Relaxed structures from a DFT study of these cases:
- a 2-atom Fe cluster on Ag(111)
- a single Fe adatom on Ag(111)
- a 3-atom Fe cluster on Ag(111)
- a 4-atom Fe cluster on Ag(111)
- a 5-atom Fe cluster on Ag(111)
- a 6-atom Fe cluster on Ag(111)

They can include metastable forms and reference structures, such as a clean host or a free molecule. Learned potentials proposed many of the starting structures, and made any amorphous part.

A slab (Ag64Fe, net moment 3.2 μB), relaxed in r2SCAN+rVV10 with the first 32 atoms held:
65
Lattice="11.5315 0 0 5.7657 9.9866 0 0 0 25.6" pbc="T T F"
Ag 1.441 0.832 2
Ag 4.324 0.832 2
Ag 7.207 0.832 2
Ag 10.09 0.832 2
Ag 2.883 3.329 2
Ag 5.766 3.329 2
Ag 8.649 3.329 2
Ag 11.532 3.329 2
Ag 4.324 5.826 2
Ag 7.207 5.826 2
Ag 10.09 5.826 2
Ag 12.973 5.826 2
Ag 5.766 8.322 2
Ag 8.649 8.322 2
Ag 11.532 8.322 2
Ag 14.414 8.322 2
Ag 2.883 1.664 4.354
Ag 5.766 1.664 4.354
Ag 8.649 1.664 4.354
Ag 11.532 1.664 4.354
Ag 4.324 4.161 4.354
Ag 7.207 4.161 4.354
Ag 10.09 4.161 4.354
Ag 12.973 4.161 4.354
Ag 5.766 6.658 4.354
Ag 8.649 6.658 4.354
Ag 11.532 6.658 4.354
Ag 14.414 6.658 4.354
Ag 7.207 9.154 4.354
Ag 10.09 9.154 4.354
Ag 12.973 9.154 4.354
Ag 15.856 9.154 4.354
Ag 0.004 0.002 6.669
Ag 2.886 0.005 6.668
Ag 5.767 0.003 6.671
Ag 8.652 0.003 6.667
Ag 1.447 2.497 6.668
Ag 4.325 2.497 6.668
Ag 7.207 2.499 6.68
Ag 10.097 2.5 6.681
Ag 2.887 4.992 6.671
Ag 5.768 4.991 6.68
Ag 8.652 4.995 6.673
Ag 11.536 4.991 6.681
Ag 4.328 7.491 6.667
Ag 7.214 7.494 6.681
Ag 10.09 7.495 6.681
Ag 12.976 7.491 6.668
Ag 1.397 0.806 8.995
Ag 4.371 0.809 9.002
Ag 7.223 0.832 9.009
Ag 10.08 0.832 9.009
Ag 5.764 3.328 9.028
Ag 8.652 3.334 9.012
Ag 11.542 3.326 9.032
Ag 2.887 3.381 9.001
Ag 4.332 5.839 9.009
Ag 7.213 5.826 9.012
Ag 10.09 5.825 9.012
Ag 12.972 5.839 9.009
Ag 5.761 8.313 9.008
Ag 8.651 8.332 9.031
Ag 11.542 8.314 9.009
Ag 14.418 8.324 9.005
Fe 2.872 1.659 10.946

A slab (Ag64Fe, net moment 3.2 μB), relaxed in r2SCAN+rVV10 with the first 32 atoms held:
65
Lattice="11.5315 0 0 5.7657 9.9866 0 0 0 25.6" pbc="T T F"
Ag 1.441 0.832 2
Ag 4.324 0.832 2
Ag 7.207 0.832 2
Ag 10.09 0.832 2
Ag 2.883 3.329 2
Ag 5.766 3.329 2
Ag 8.649 3.329 2
Ag 11.532 3.329 2
Ag 4.324 5.826 2
Ag 7.207 5.826 2
Ag 10.09 5.826 2
Ag 12.973 5.826 2
Ag 5.766 8.322 2
Ag 8.649 8.322 2
Ag 11.532 8.322 2
Ag 14.414 8.322 2
Ag 2.883 1.664 4.354
Ag 5.766 1.664 4.354
Ag 8.649 1.664 4.354
Ag 11.532 1.664 4.354
Ag 4.324 4.161 4.354
Ag 7.207 4.161 4.354
Ag 10.09 4.161 4.354
Ag 12.973 4.161 4.354
Ag 5.766 6.658 4.354
Ag 8.649 6.658 4.354
Ag 11.532 6.658 4.354
Ag 14.414 6.658 4.354
Ag 7.207 9.154 4.354
Ag 10.09 9.154 4.354
Ag 12.973 9.154 4.354
Ag 15.856 9.154 4.354
Ag 4.32 2.491 6.678
Ag 7.202 2.494 6.671
Ag 10.086 2.495 6.676
Ag 12.97 2.495 6.671
Ag 5.765 4.993 6.679
Ag 8.645 4.994 6.674
Ag 11.527 4.994 6.674
Ag 14.407 4.993 6.678
Ag 7.206 7.486 6.674
Ag 10.086 7.487 6.665
Ag 12.965 7.486 6.676
Ag 15.851 7.486 6.671
Ag 5.763 9.983 6.676
Ag 8.647 9.982 6.674
Ag 11.524 9.981 6.675
Ag 14.409 9.983 6.676
Ag 1.429 0.84 9.011
Ag 4.319 0.825 9.034
Ag 7.209 0.839 9.01
Ag 10.085 0.829 9.012
Ag 2.88 3.327 9.012
Ag 5.76 3.327 9.012
Ag 8.638 3.315 9.01
Ag 11.532 3.314 9.01
Ag 4.32 5.821 9.012
Ag 7.209 5.826 9.034
Ag 10.086 5.771 9.002
Ag 12.964 5.824 9.034
Ag 5.748 8.32 9.01
Ag 8.599 8.346 9.002
Ag 11.568 8.343 9.006
Ag 14.421 8.32 9.01
Fe 10.077 7.482 10.957

A slab (Ag64Fe, net moment 3.2 μB), relaxed in RPBE with the first 32 atoms held:
65
Lattice="11.9102 0 0 5.9551 10.3145 0 0 0 26.4407" pbc="T T F"
Ag 1.488 0.859 2.066
Ag 4.466 0.859 2.066
Ag 7.444 0.859 2.066
Ag 10.421 0.859 2.066
Ag 2.978 3.438 2.066
Ag 5.955 3.438 2.066
Ag 8.933 3.438 2.066
Ag 11.911 3.438 2.066
Ag 4.466 6.017 2.066
Ag 7.444 6.017 2.066
Ag 10.421 6.017 2.066
Ag 13.399 6.017 2.066
Ag 5.955 8.595 2.066
Ag 8.933 8.595 2.066
Ag 11.911 8.595 2.066
Ag 14.887 8.595 2.066
Ag 2.978 1.719 4.497
Ag 5.955 1.719 4.497
Ag 8.933 1.719 4.497
Ag 11.911 1.719 4.497
Ag 4.466 4.298 4.497
Ag 7.444 4.298 4.497
Ag 10.421 4.298 4.497
Ag 13.399 4.298 4.497
Ag 5.955 6.877 4.497
Ag 8.933 6.877 4.497
Ag 11.911 6.877 4.497
Ag 14.887 6.877 4.497
Ag 7.444 9.455 4.497
Ag 10.421 9.455 4.497
Ag 13.399 9.455 4.497
Ag 16.377 9.455 4.497
Ag 0.007 0.004 6.887
Ag 2.978 0.005 6.884
Ag 5.949 0.004 6.888
Ag 8.933 0.001 6.877
Ag 1.494 2.577 6.884
Ag 4.463 2.576 6.884
Ag 7.441 2.58 6.892
Ag 10.426 2.58 6.892
Ag 2.978 5.15 6.888
Ag 5.955 5.154 6.892
Ag 8.934 5.158 6.884
Ag 11.912 5.154 6.892
Ag 4.467 7.736 6.877
Ag 7.448 7.739 6.892
Ag 10.419 7.739 6.892
Ag 13.399 7.736 6.877
Ag 1.444 0.834 9.302
Ag 4.511 0.835 9.305
Ag 7.458 0.858 9.294
Ag 10.408 0.857 9.294
Ag 5.952 3.436 9.318
Ag 8.934 3.442 9.3
Ag 11.917 3.435 9.319
Ag 2.979 3.489 9.304
Ag 4.472 6.03 9.294
Ag 7.448 6.015 9.3
Ag 10.419 6.015 9.3
Ag 13.395 6.03 9.294
Ag 5.947 8.585 9.294
Ag 8.934 8.602 9.319
Ag 11.92 8.585 9.294
Ag 14.888 8.596 9.291
Fe 2.976 1.718 11.282

A slab (Ag64Fe2, net moment 6.7 μB), relaxed in r2SCAN+rVV10 with the first 32 atoms held:
66
Lattice="11.5315 0 0 5.7657 9.9866 0 0 0 25.6" pbc="T T F"
Ag 1.441 0.832 2
Ag 4.324 0.832 2
Ag 7.207 0.832 2
Ag 10.09 0.832 2
Ag 2.883 3.329 2
Ag 5.766 3.329 2
Ag 8.649 3.329 2
Ag 11.532 3.329 2
Ag 4.324 5.826 2
Ag 7.207 5.826 2
Ag 10.09 5.826 2
Ag 12.973 5.826 2
Ag 5.766 8.322 2
Ag 8.649 8.322 2
Ag 11.532 8.322 2
Ag 14.414 8.322 2
Ag 2.883 1.664 4.354
Ag 5.766 1.664 4.354
Ag 8.649 1.664 4.354
Ag 11.532 1.664 4.354
Ag 4.324 4.161 4.354
Ag 7.207 4.161 4.354
Ag 10.09 4.161 4.354
Ag 12.973 4.161 4.354
Ag 5.766 6.658 4.354
Ag 8.649 6.658 4.354
Ag 11.532 6.658 4.354
Ag 14.414 6.658 4.354
Ag 7.207 9.154 4.354
Ag 10.09 9.154 4.354
Ag 12.973 9.154 4.354
Ag 15.856 9.154 4.354
Ag 2.876 0.004 6.685
Ag 5.744 0.008 6.684
Ag 1.443 2.492 6.68
Ag 4.335 2.495 6.667
Ag 7.228 2.498 6.687
Ag 10.108 2.498 6.683
Ag 5.767 4.992 6.677
Ag 8.654 4.98 6.688
Ag 11.537 4.987 6.682
Ag 14.416 5.005 6.658
Ag 7.204 7.487 6.683
Ag 10.084 7.487 6.671
Ag 12.959 7.49 6.67
Ag 15.853 7.5 6.675
Ag 5.769 9.985 6.667
Ag 14.397 9.983 6.653
Ag 1.414 0.765 9.027
Ag 7.174 0.827 9.01
Ag 10.021 0.772 8.962
Ag 5.799 3.333 9.011
Ag 2.952 3.396 8.962
Ag 4.348 5.845 9.006
Ag 7.224 5.813 9.013
Ag 10.094 5.837 9.017
Ag 12.985 5.847 9.021
Ag 5.755 8.306 9.028
Ag 8.65 8.31 9.016
Ag 11.514 8.335 9.01
Ag 14.389 8.309 9.005
Ag 4.28 0.863 9.068
Ag 8.694 3.304 9.066
Ag 11.565 3.389 9.051
Fe 11.232 1.752 11.037
Fe 1.816 2.348 11.036

A slab (Ag64Fe2, net moment 6.7 μB), relaxed in r2SCAN+rVV10 with the first 32 atoms held:
66
Lattice="11.5315 0 0 5.7657 9.9866 0 0 0 25.6" pbc="T T F"
Ag 1.441 0.832 2
Ag 4.324 0.832 2
Ag 7.207 0.832 2
Ag 10.09 0.832 2
Ag 2.883 3.329 2
Ag 5.766 3.329 2
Ag 8.649 3.329 2
Ag 11.532 3.329 2
Ag 4.324 5.826 2
Ag 7.207 5.826 2
Ag 10.09 5.826 2
Ag 12.973 5.826 2
Ag 5.766 8.322 2
Ag 8.649 8.322 2
Ag 11.532 8.322 2
Ag 14.414 8.322 2
Ag 2.883 1.664 4.354
Ag 5.766 1.664 4.354
Ag 8.649 1.664 4.354
Ag 11.532 1.664 4.354
Ag 4.324 4.161 4.354
Ag 7.207 4.161 4.354
Ag 10.09 4.161 4.354
Ag 12.973 4.161 4.354
Ag 5.766 6.658 4.354
Ag 8.649 6.658 4.354
Ag 11.532 6.658 4.354
Ag 14.414 6.658 4.354
Ag 7.207 9.154 4.354
Ag 10.09 9.154 4.354
Ag 12.973 9.154 4.354
Ag 15.856 9.154 4.354
Ag 2.886 0.012 6.658
Ag 4.321 2.506 6.674
Ag 7.206 2.494 6.682
Ag 10.084 2.493 6.671
Ag 12.959 2.5 6.668
Ag 5.766 4.991 6.662
Ag 8.644 4.997 6.682
Ag 11.508 5.004 6.686
Ag 14.396 4.992 6.654
Ag 4.346 7.49 6.686
Ag 7.211 7.487 6.68
Ag 10.101 7.489 6.671
Ag 12.996 7.492 6.689
Ag 5.772 9.979 6.682
Ag 11.534 9.984 6.677
Ag 14.422 9.973 6.688
Ag 7.228 0.818 9.013
Ag 10.097 0.842 9.016
Ag 1.454 0.86 9.015
Ag 4.351 0.853 9.005
Ag 2.857 3.318 9.004
Ag 5.756 3.308 9.023
Ag 8.651 3.316 9.017
Ag 11.511 3.345 9.01
Ag 4.256 5.76 8.965
Ag 7.175 5.753 9.008
Ag 12.938 5.822 9.011
Ag 11.568 8.327 9.013
Ag 8.721 8.398 8.967
Ag 10.037 5.859 9.075
Ag 14.469 8.296 9.067
Ag 5.811 8.384 9.056
Fe 5.483 6.734 11.029
Fe 7.61 7.295 11.027

A slab (Ag64Fe2, net moment 6.4 μB), relaxed in RPBE with the first 32 atoms held:
66
Lattice="11.9102 0 0 5.9551 10.3145 0 0 0 26.4407" pbc="T T F"
Ag 1.488 0.859 2.066
Ag 4.466 0.859 2.066
Ag 7.444 0.859 2.066
Ag 10.421 0.859 2.066
Ag 2.978 3.438 2.066
Ag 5.955 3.438 2.066
Ag 8.933 3.438 2.066
Ag 11.911 3.438 2.066
Ag 4.466 6.017 2.066
Ag 7.444 6.017 2.066
Ag 10.421 6.017 2.066
Ag 13.399 6.017 2.066
Ag 5.955 8.595 2.066
Ag 8.933 8.595 2.066
Ag 11.911 8.595 2.066
Ag 14.887 8.595 2.066
Ag 2.978 1.719 4.497
Ag 5.955 1.719 4.497
Ag 8.933 1.719 4.497
Ag 11.911 1.719 4.497
Ag 4.466 4.298 4.497
Ag 7.444 4.298 4.497
Ag 10.421 4.298 4.497
Ag 13.399 4.298 4.497
Ag 5.955 6.877 4.497
Ag 8.933 6.877 4.497
Ag 11.911 6.877 4.497
Ag 14.887 6.877 4.497
Ag 7.444 9.455 4.497
Ag 10.421 9.455 4.497
Ag 13.399 9.455 4.497
Ag 16.377 9.455 4.497
Ag 0.013 0.013 6.895
Ag 2.96 0.014 6.909
Ag 4.475 2.578 6.873
Ag 7.46 2.574 6.889
Ag 10.435 2.581 6.888
Ag 13.396 2.578 6.896
Ag 8.933 5.148 6.895
Ag 11.912 5.145 6.898
Ag 2.981 5.164 6.875
Ag 5.956 5.157 6.884
Ag 7.439 7.739 6.893
Ag 10.414 7.735 6.877
Ag 13.389 7.721 6.886
Ag 16.382 7.75 6.888
Ag 11.893 10.312 6.884
Ag 14.877 10.306 6.863
Ag 7.415 0.845 9.286
Ag 10.345 0.808 9.253
Ag 4.459 0.872 9.32
Ag 5.989 3.446 9.285
Ag 8.949 3.42 9.333
Ag 3.06 3.477 9.258
Ag 11.885 3.487 9.344
Ag 4.491 6.036 9.286
Ag 7.452 6.02 9.295
Ag 10.413 6.033 9.294
Ag 13.411 5.998 9.329
Ag 5.953 8.612 9.32
Ag 8.935 8.592 9.296
Ag 11.902 8.589 9.291
Ag 14.864 8.572 9.285
Ag 1.504 0.84 9.392
Fe 11.69 1.673 11.375
Fe 1.638 2.743 11.384

A slab (Ag64Fe3, net moment 10.5 μB), relaxed in r2SCAN+rVV10 with the first 32 atoms held:
67
Lattice="11.5315 0 0 5.7657 9.9866 0 0 0 25.6" pbc="T T F"
Ag 1.441 0.832 2
Ag 4.324 0.832 2
Ag 7.207 0.832 2
Ag 10.09 0.832 2
Ag 2.883 3.329 2
Ag 5.766 3.329 2
Ag 8.649 3.329 2
Ag 11.532 3.329 2
Ag 4.324 5.826 2
Ag 7.207 5.826 2
Ag 10.09 5.826 2
Ag 12.973 5.826 2
Ag 5.766 8.322 2
Ag 8.649 8.322 2
Ag 11.532 8.322 2
Ag 14.414 8.322 2
Ag 2.883 1.664 4.354
Ag 5.766 1.664 4.354
Ag 8.649 1.664 4.354
Ag 11.532 1.664 4.354
Ag 4.324 4.161 4.354
Ag 7.207 4.161 4.354
Ag 10.09 4.161 4.354
Ag 12.973 4.161 4.354
Ag 5.766 6.658 4.354
Ag 8.649 6.658 4.354
Ag 11.532 6.658 4.354
Ag 14.414 6.658 4.354
Ag 7.207 9.154 4.354
Ag 10.09 9.154 4.354
Ag 12.973 9.154 4.354
Ag 15.856 9.154 4.354
Ag 8.652 0.006 6.669
Ag 11.528 0.006 6.669
Ag 1.441 2.497 6.68
Ag 4.325 2.504 6.686
Ag 7.208 2.497 6.68
Ag 10.091 2.489 6.685
Ag 5.773 4.993 6.668
Ag 8.643 4.997 6.685
Ag 11.538 4.997 6.685
Ag 14.407 4.993 6.668
Ag 4.324 7.49 6.684
Ag 7.211 7.484 6.669
Ag 10.09 7.489 6.68
Ag 12.97 7.484 6.669
Ag 8.642 9.983 6.686
Ag 11.538 9.983 6.686
Ag 4.324 0.832 9.012
Ag 1.446 0.851 9.03
Ag 7.202 0.852 9.03
Ag 2.869 3.315 9.03
Ag 5.78 3.315 9.03
Ag 8.654 3.332 9.015
Ag 11.526 3.332 9.015
Ag 4.324 5.731 8.971
Ag 10.09 5.819 9.015
Ag 8.668 8.316 9.03
Ag 11.512 8.317 9.03
Ag 5.847 8.369 8.972
Ag 14.332 8.37 8.972
Ag 10.09 0.83 9.072
Ag 7.206 5.826 9.072
Ag 12.974 5.826 9.071
Fe 5.483 6.82 11.076
Fe 14.696 6.82 11.075
Fe 15.856 8.828 11.076

A slab (Ag64Fe3, net moment 10.4 μB), relaxed in r2SCAN+rVV10 with the first 32 atoms held:
67
Lattice="11.5315 0 0 5.7657 9.9866 0 0 0 25.6" pbc="T T F"
Ag 1.441 0.832 2
Ag 4.324 0.832 2
Ag 7.207 0.832 2
Ag 10.09 0.832 2
Ag 2.883 3.329 2
Ag 5.766 3.329 2
Ag 8.649 3.329 2
Ag 11.532 3.329 2
Ag 4.324 5.826 2
Ag 7.207 5.826 2
Ag 10.09 5.826 2
Ag 12.973 5.826 2
Ag 5.766 8.322 2
Ag 8.649 8.322 2
Ag 11.532 8.322 2
Ag 14.414 8.322 2
Ag 2.883 1.664 4.354
Ag 5.766 1.664 4.354
Ag 8.649 1.664 4.354
Ag 11.532 1.664 4.354
Ag 4.324 4.161 4.354
Ag 7.207 4.161 4.354
Ag 10.09 4.161 4.354
Ag 12.973 4.161 4.354
Ag 5.766 6.658 4.354
Ag 8.649 6.658 4.354
Ag 11.532 6.658 4.354
Ag 14.414 6.658 4.354
Ag 7.207 9.154 4.354
Ag 10.09 9.154 4.354
Ag 12.973 9.154 4.354
Ag 15.856 9.154 4.354
Ag 0.01 0.007 6.687
Ag 2.876 0.008 6.687
Ag 4.337 2.492 6.656
Ag 7.209 2.503 6.675
Ag 10.081 2.491 6.657
Ag 12.974 2.501 6.675
Ag 2.881 4.992 6.675
Ag 5.757 4.998 6.687
Ag 8.66 4.998 6.687
Ag 11.536 4.992 6.675
Ag 4.324 7.48 6.687
Ag 7.209 7.491 6.678
Ag 10.094 7.48 6.687
Ag 12.975 7.503 6.657
Ag 11.528 9.984 6.674
Ag 14.421 9.984 6.675
Ag 4.334 0.813 9.024
Ag 7.208 0.833 9.004
Ag 10.083 0.813 9.024
Ag 2.969 3.281 8.97
Ag 5.788 3.332 9.025
Ag 8.629 3.332 9.024
Ag 11.448 3.281 8.97
Ag 7.208 5.833 9.012
Ag 12.974 5.923 8.969
Ag 5.772 8.319 9.012
Ag 8.644 8.32 9.012
Ag 11.52 8.339 9.024
Ag 14.428 8.339 9.025
Ag 1.443 0.835 9.075
Ag 4.324 5.825 9.077
Ag 10.093 5.825 9.076
Fe 12.974 2.824 11.077
Fe 11.818 4.83 11.079
Fe 14.129 4.83 11.078

A slab (Ag64Fe3, net moment 9.9 μB), relaxed in RPBE with the first 32 atoms held:
67
Lattice="11.9102 0 0 5.9551 10.3145 0 0 0 26.4407" pbc="T T F"
Ag 1.488 0.859 2.066
Ag 4.466 0.859 2.066
Ag 7.444 0.859 2.066
Ag 10.421 0.859 2.066
Ag 2.978 3.438 2.066
Ag 5.955 3.438 2.066
Ag 8.933 3.438 2.066
Ag 11.911 3.438 2.066
Ag 4.466 6.017 2.066
Ag 7.444 6.017 2.066
Ag 10.421 6.017 2.066
Ag 13.399 6.017 2.066
Ag 5.955 8.595 2.066
Ag 8.933 8.595 2.066
Ag 11.911 8.595 2.066
Ag 14.887 8.595 2.066
Ag 2.978 1.719 4.497
Ag 5.955 1.719 4.497
Ag 8.933 1.719 4.497
Ag 11.911 1.719 4.497
Ag 4.466 4.298 4.497
Ag 7.444 4.298 4.497
Ag 10.421 4.298 4.497
Ag 13.399 4.298 4.497
Ag 5.955 6.877 4.497
Ag 8.933 6.877 4.497
Ag 11.911 6.877 4.497
Ag 14.887 6.877 4.497
Ag 7.444 9.455 4.497
Ag 10.421 9.455 4.497
Ag 13.399 9.455 4.497
Ag 16.377 9.455 4.497
Ag 8.937 0.004 6.883
Ag 11.906 0.004 6.883
Ag 4.466 2.587 6.894
Ag 7.446 2.579 6.888
Ag 10.422 2.567 6.9
Ag 13.398 2.579 6.888
Ag 5.961 5.159 6.883
Ag 8.922 5.163 6.9
Ag 11.92 5.163 6.9
Ag 14.882 5.159 6.883
Ag 4.466 7.736 6.895
Ag 7.446 7.73 6.883
Ag 10.422 7.734 6.889
Ag 13.398 7.73 6.883
Ag 8.926 10.31 6.894
Ag 11.917 10.31 6.894
Ag 1.495 0.881 9.309
Ag 4.466 0.859 9.294
Ag 7.438 0.881 9.309
Ag 2.962 3.422 9.309
Ag 5.971 3.422 9.309
Ag 8.939 3.442 9.298
Ag 11.904 3.442 9.298
Ag 4.466 5.913 9.266
Ag 10.421 6.009 9.298
Ag 6.044 8.647 9.266
Ag 8.954 8.59 9.309
Ag 11.889 8.59 9.309
Ag 14.799 8.647 9.266
Ag 10.421 0.847 9.382
Ag 7.433 6.023 9.382
Ag 13.41 6.023 9.382
Fe 5.629 7.065 11.407
Fe 15.215 7.065 11.407
Fe 16.377 9.077 11.408

A slab (Ag64Fe4, net moment 13.2 μB), relaxed in r2SCAN+rVV10 with the first 32 atoms held:
68
Lattice="11.5315 0 0 5.7657 9.9866 0 0 0 25.6" pbc="T T F"
Ag 1.441 0.832 2
Ag 4.324 0.832 2
Ag 7.207 0.832 2
Ag 10.09 0.832 2
Ag 2.883 3.329 2
Ag 5.766 3.329 2
Ag 8.649 3.329 2
Ag 11.532 3.329 2
Ag 4.324 5.826 2
Ag 7.207 5.826 2
Ag 10.09 5.826 2
Ag 12.973 5.826 2
Ag 5.766 8.322 2
Ag 8.649 8.322 2
Ag 11.532 8.322 2
Ag 14.414 8.322 2
Ag 2.883 1.664 4.354
Ag 5.766 1.664 4.354
Ag 8.649 1.664 4.354
Ag 11.532 1.664 4.354
Ag 4.324 4.161 4.354
Ag 7.207 4.161 4.354
Ag 10.09 4.161 4.354
Ag 12.973 4.161 4.354
Ag 5.766 6.658 4.354
Ag 8.649 6.658 4.354
Ag 11.532 6.658 4.354
Ag 14.414 6.658 4.354
Ag 7.207 9.154 4.354
Ag 10.09 9.154 4.354
Ag 12.973 9.154 4.354
Ag 15.856 9.154 4.354
Ag 4.307 2.485 6.642
Ag 7.249 2.48 6.639
Ag 5.773 5.025 6.642
Ag 2.886 0.008 6.69
Ag 5.761 0.005 6.68
Ag 11.523 0.011 6.693
Ag 1.453 2.508 6.694
Ag 10.104 2.498 6.681
Ag 2.9 4.991 6.7
Ag 8.648 5.005 6.68
Ag 11.535 4.997 6.694
Ag 4.326 7.485 6.695
Ag 7.207 7.493 6.691
Ag 10.093 7.496 6.682
Ag 12.978 7.496 6.694
Ag 14.426 9.984 6.681
Ag 5.795 3.321 8.799
Ag 7.192 0.749 9.001
Ag 1.432 0.839 9.022
Ag 11.558 3.336 9.034
Ag 8.724 3.398 9.003
Ag 12.995 5.825 9.032
Ag 10.101 5.855 9.033
Ag 5.765 8.342 9.024
Ag 8.643 8.336 9.018
Ag 11.521 8.315 9.033
Ag 14.431 8.315 9.035
Ag 4.311 0.84 9.087
Ag 10.062 0.86 9.098
Ag 2.894 3.327 9.09
Ag 4.343 5.835 9.09
Ag 7.204 5.848 9.087
Fe 4.695 3.962 11.049
Fe 5.875 1.91 11.127
Fe 8.2 1.931 11.1
Fe 7.067 3.956 11.127

A slab (Ag64Fe4, net moment 13.2 μB), relaxed in r2SCAN+rVV10 with the first 32 atoms held:
68
Lattice="11.5315 0 0 5.7657 9.9866 0 0 0 25.6" pbc="T T F"
Ag 1.441 0.832 2
Ag 4.324 0.832 2
Ag 7.207 0.832 2
Ag 10.09 0.832 2
Ag 2.883 3.329 2
Ag 5.766 3.329 2
Ag 8.649 3.329 2
Ag 11.532 3.329 2
Ag 4.324 5.826 2
Ag 7.207 5.826 2
Ag 10.09 5.826 2
Ag 12.973 5.826 2
Ag 5.766 8.322 2
Ag 8.649 8.322 2
Ag 11.532 8.322 2
Ag 14.414 8.322 2
Ag 2.883 1.664 4.354
Ag 5.766 1.664 4.354
Ag 8.649 1.664 4.354
Ag 11.532 1.664 4.354
Ag 4.324 4.161 4.354
Ag 7.207 4.161 4.354
Ag 10.09 4.161 4.354
Ag 12.973 4.161 4.354
Ag 5.766 6.658 4.354
Ag 8.649 6.658 4.354
Ag 11.532 6.658 4.354
Ag 14.414 6.658 4.354
Ag 7.207 9.154 4.354
Ag 10.09 9.154 4.354
Ag 12.973 9.154 4.354
Ag 15.856 9.154 4.354
Ag 7.213 2.533 6.638
Ag 11.509 9.972 6.639
Ag 14.441 9.977 6.641
Ag 11.527 0.014 6.693
Ag 1.463 2.503 6.699
Ag 4.338 2.495 6.689
Ag 10.09 2.497 6.701
Ag 2.894 4.982 6.699
Ag 5.769 5.012 6.668
Ag 8.658 4.989 6.694
Ag 11.541 4.994 6.684
Ag 7.208 7.496 6.683
Ag 10.103 7.493 6.694
Ag 12.979 7.499 6.701
Ag 15.848 7.495 6.693
Ag 8.638 9.984 6.667
Ag 7.191 0.849 8.803
Ag 1.43 0.836 9.031
Ag 4.262 0.765 9
Ag 11.553 3.331 9.02
Ag 5.802 3.429 9.002
Ag 4.324 5.846 9.032
Ag 7.234 5.848 9.03
Ag 10.114 5.821 9.018
Ag 12.99 5.818 9.02
Ag 5.764 8.332 9.03
Ag 8.651 8.302 9.03
Ag 10.094 0.839 9.094
Ag 2.928 3.312 9.104
Ag 8.672 3.331 9.098
Ag 11.55 8.314 9.097
Ag 14.42 8.327 9.093
Fe 5.913 0.22 11.138
Fe 8.284 0.213 11.057
Fe 4.777 2.242 11.095
Fe 7.1 2.262 11.137

A slab (Ag64Fe4, net moment 13.1 μB), relaxed in r2SCAN+rVV10 with the first 32 atoms held:
68
Lattice="11.5315 0 0 5.7657 9.9866 0 0 0 25.6" pbc="T T F"
Ag 1.441 0.832 2
Ag 4.324 0.832 2
Ag 7.207 0.832 2
Ag 10.09 0.832 2
Ag 2.883 3.329 2
Ag 5.766 3.329 2
Ag 8.649 3.329 2
Ag 11.532 3.329 2
Ag 4.324 5.826 2
Ag 7.207 5.826 2
Ag 10.09 5.826 2
Ag 12.973 5.826 2
Ag 5.766 8.322 2
Ag 8.649 8.322 2
Ag 11.532 8.322 2
Ag 14.414 8.322 2
Ag 2.883 1.664 4.354
Ag 5.766 1.664 4.354
Ag 8.649 1.664 4.354
Ag 11.532 1.664 4.354
Ag 4.324 4.161 4.354
Ag 7.207 4.161 4.354
Ag 10.09 4.161 4.354
Ag 12.973 4.161 4.354
Ag 5.766 6.658 4.354
Ag 8.649 6.658 4.354
Ag 11.532 6.658 4.354
Ag 14.414 6.658 4.354
Ag 7.207 9.154 4.354
Ag 10.09 9.154 4.354
Ag 12.973 9.154 4.354
Ag 15.856 9.154 4.354
Ag 4.327 2.49 6.687
Ag 7.206 2.503 6.663
Ag 10.083 2.503 6.662
Ag 12.962 2.49 6.687
Ag 5.761 4.99 6.681
Ag 8.645 4.986 6.682
Ag 11.528 4.99 6.681
Ag 14.41 4.998 6.687
Ag 4.329 7.485 6.663
Ag 7.199 7.49 6.682
Ag 10.091 7.49 6.683
Ag 12.96 7.485 6.663
Ag 5.768 9.977 6.663
Ag 8.645 9.985 6.681
Ag 11.521 9.977 6.663
Ag 14.41 9.984 6.668
Ag 1.448 0.823 9.032
Ag 4.306 0.824 9.031
Ag 7.135 0.869 8.956
Ag 10.15 0.867 8.955
Ag 2.877 3.325 9.009
Ag 5.759 3.339 9.032
Ag 11.527 3.339 9.032
Ag 4.33 5.814 9.032
Ag 7.206 5.825 9.015
Ag 10.082 5.825 9.016
Ag 12.956 5.814 9.031
Ag 14.41 8.242 8.956
Ag 8.644 8.315 9.016
Ag 8.643 3.329 9.062
Ag 5.764 8.317 9.062
Ag 11.526 8.319 9.063
Fe 8.648 1.391 11.082
Fe 13.212 9.292 11.08
Fe 15.619 9.29 11.081
Fe 8.653 0.001 12.935
